Task: estimate the BEEF-vdW result for the (100) surface of IrBiSe (P21/c) (12.7 Å film) (remark: doubtful: it includes the strain energy of another functional's geometry).
Answer: specific surface energy 0.7 J m⁻²

Task: estimate the DFT-PBEsol result for P substituting for N (site 2 of 2) in Hf8Al2C3N3 (P-3m1) (1 in 9).
Answer: substitution energy 2.7 eV

Q: What does RPA@r²SCAN give for Nb2Ta3Al (R-3m)?
A: The ΔE_f is 0.1 eV per atom.

Task: estimate the DFT-PBEsol result for Nb4VGe3 (I4/mcm).
Answer: DOS near E_F (about ±0.4 eV) 0.597 states/eV per atom, polycrystalline shear modulus in the Voigt-Reuss-Hill approximation 109.4 GPa, E_Hill 276.9 GPa, elastic stiffness c11 366.6 GPa, elastic stiffness c12 137.8 GPa and elastic stiffness c13 103.7 GPa

Q: What does DFT (LDA) give for Au₂Ag₃ (R3̄m) (remark: without LO-TO splitting)?
A: The highest phonon wavenumber at q = 0 (without LO–TO splitting) is 194 1/cm.

Q: What does GAM give for Sr₄O₂TeSe (Amm2)?
A: The hole eff. mass (directional harmonic avg.) is 0.481 m₀.

Q: What does hybrid DFT (HSE06) give for the (010) facet of BeCdHgTe₃ (Cm) (4.3 Å film)?
A: The ⟨d_NN⟩ is 2.498 Å, the slab thickness d between the centres of the outermost atoms is 2.636 Å and the separation of the closest pair of atoms is 2.347 Å.

Q: What does PBEsol+D3(BJ) give for a Be_Al center (site 1 of 3) in InGa₄Al₃As₈ (Pm) (1 in 6) (remark: doubtful: it includes the strain energy of another functional's geometry)?
A: The substitution energy is 0.9 eV.

Q: What does hybrid DFT (HSE06) give for a (101̄0)-oriented film of Sr₂Cu₃Al₆ (about 13 Å thick (on the ordered crystal's own axes), with Ag for the outermost Cu)?
A: The WF is 3.1 eV.

Task: estimate the DFT-PBEsol result for the (110) facet of Zr₃Fe (P4/mmm) (4.5 Å film).
Answer: ⟨d_NN⟩ 2.577 Å, slab thickness d between the centres of the outermost atoms 2.217 Å and separation of the closest pair of atoms 2.443 Å

Task: estimate the DFT (r2SCAN) result for a neutral Oᵢ center in Ca₄Cu (Pm3̄m) (40-atom cell).
Answer: maximum host-atom displacement Δr_max 0.466 Å

Task: estimate the mTASK result for a neutral V_Nb center (site 3 of 3) in Hf₅Nb₃CN₇ (Pm) (32-atom cell).
Answer: DOS near E_F (about ±0.4 eV) 0.251 states/eV per atom

Q: What does vdW-DF give for the (110) surface of IrPtSi (F-43m) (8.0 Å film)?
A: The DOS near E_F (about ±0.2 eV) is 0.519 states/eV per atom.

Task: estimate the DFT (r2SCAN) result for Ga2CrAlO6 (R3).
Answer: isotropic aggregate V_P 8.499 km/s, transverse sound velocity v_t of the polycrystalline aggregate 4.674 km/s and Debye temperature derived from elastic moduli 735.6 K

Q: What does BEEF-vdW give for the (100) surface of Hf3Si2 (P4/mbm) (17.4 Å film)?
A: The calculated VBM–CBM gap is 0.0 eV.

Q: What does AM05 give for a neutral V_Al center in BaMgZn₂Al₂ (P3̄m1) (24-atom cell, from the pure elements) (remark: doubtful: it includes the strain energy of another functional's geometry)?
A: The E_f is 0.8 eV.

Task: estimate the PBEsol+D3(BJ) result for a neutral O interstitial in Zn3S2Te (R3m) (24-atom cell, from the pure elements) (remark: doubtful: it includes the strain energy of another functional's geometry).
Answer: E_f -0.6 eV

Q: What does hybrid DFT (HSE06) give for the (10-10) surface of Cd3SSe2 (P63mc) (3.7 Å film)?
A: The specific surface energy is 0.2 J m⁻².

Task: estimate the DFT (r2SCAN) result for the (112̄0) facet of HfZrAsP (P3̄m1) (5.5 Å film).
Answer: specific surface energy 1.7 J m⁻²

Task: estimate the DFT (r2SCAN) result for a neutral v_C center (next to 3 Nb and 3 Ta) in Ta₄NbV₃C₄ (P3m1) (48-atom cell).
Answer: mean outward relaxation of the nearest neighbours around the defect 0.015 Å and maximum host-atom displacement Δr_max 0.019 Å

Task: estimate the DFT (r2SCAN) result for the (100) facet of MoPd₂ (Cmcm) (12.3 Å film).
Answer: WF 5.0 eV

Q: What does DFT (LDA) give for ScCoFeSi₂ (I4̄m2)?
A: The DOS near E_F (about ±0.4 eV) is 0.637 states/eV per atom.

Q: What does DFT (r2SCAN) give for a Mn_Al center in PdAl₂ (Fm3̄m) (1 in 32)?
A: The unit-cell parameter a is 5.907 Å, the ⟨d_NN⟩ (dopant site, 4-fold coordination) is 2.598 Å and the volume change per atom is 0.248 %.

Q: What does DFT (LDA) give for the (100) facet of Pt₅Au₄ (I4/mmm) (8.5 Å film)?
A: The WF is 5.3 eV.

Task: estimate the DFT-PBEsol result for DyTi₂In₄ (I4/mmm).
Answer: ΔE_f -0.3 eV per atom

Task: estimate the DFT (r2SCAN) result for BaEu₃H₄Cl₄ (I4mm).
Answer: magnetic moment per atom 1.8 Bohr magnetons per atom

Task: estimate the hybrid DFT (HSE06) result for the (010) surface of In2Al3P3As2 (Imm2) (8.1 Å film).
Answer: calculated lowest direct bandgap 2.054 eV

Q: What does r²SCAN+SOC give for the (101̄1) facet of ZrTa₂Ir₂Ga₂ (R3̄m) (11.1 Å film)?
A: The WF is 4.6 eV.

Task: estimate the r²SCAN+SOC result for Ta2W5 (R-3m).
Answer: volume per atom 16 Å³ per atom

Q: What does GW (G0W0 from PBE) give for the (100) facet of HfTi₂SiO₈ (Cmm2) (9.6 Å film)?
A: The calculated VBM–CBM gap is 3.5 eV.

Task: estimate the DFT (r2SCAN) result for the (101̄0) facet of ScZnIn (P6̄2m) (6.6 Å film).
Answer: specific surface energy 1.3 J m⁻²

Q: What does r²SCAN+D3(BJ) give for a sheet of AlBiSe (P21/m) (1 layer)?
A: The ionisation energy is 4.5 eV.